Simulation summary

Pt4Al3GaGe4 (space group P-43m) was studied in AM05, where its formation enthalpy equals -0.61 eV atom⁻¹.
CoAl₂ (space group P4/mmm, No. 123) was studied in LDA, where its polycrystalline transverse sound velocity equals 4.316 km/s and its ΘD (elastic) equals 589.0 K.
Within r2SCAN, MnHfF₆ (space group R-3, No. 148) is found to have a formation enthalpy of -3.63 eV atom⁻¹.
Rh₂InSn₃ (space group Fmm2, No. 42) was studied in MACE-MPA-0 (machine-learned potential), where its cell volume per atom equals 20.1 Å^3/atom.
Within WC, MgHfIrAl (space group F-43m) is found to have a hole effective mass mh* harmonically averaged over directions of 0.624 m0.
Sn₂Ge₃C (space group P3m1, No. 156) was studied in MACE-MPA-0 (machine-learned potential), where its cell volume per atom equals 22.7 Å^3/atom.
Within HSE06, Na₂SrMgBi₂ (space group P-4m2, No. 115) is found to have a cell volume per atom of 34.8 Å^3/atom.
Within PET-OMat-S (machine-learned potential), LaCoH6 (space group R-3m) (-1.5% biaxial strain in the (0001) plane) is found to have a cell volume per atom of 8.2 Å^3/atom.
Within PBEsol on HSE06 bands with spin–orbit coupling, 3R-MoTe2 (space group R3m) (at 1.5 GPa) is found to have a Tr(μh)/3 at T = 300 K of 58.73 cm²/Vs and a 300 K ab-plane hole mobility μh of 73.78 cm²/Vs.
Within PBEsol, BaCaAg₂Te₂F₂ (space group P4mm, No. 99) is found to have a C13 of 43.51 GPa, a C33 of 60.44 GPa, a C44 of 22.97 GPa, a νH of 0.329, a longitudinal sound velocity vl (polycrystalline) of 3.545 km/s and a polycrystalline transverse sound velocity of 1.791 km/s.
Within HSE06, La₄LuSc₃O₁₂ (space group P-1, No. 2) is found to have a calculated energy band gap of 5.87 eV.
Within optB88-vdW, NbWMo₄ (space group Cmm2, No. 35) is found to have a density of states within about 0.2 eV of the Fermi energy of 0.542 states/eV per atom.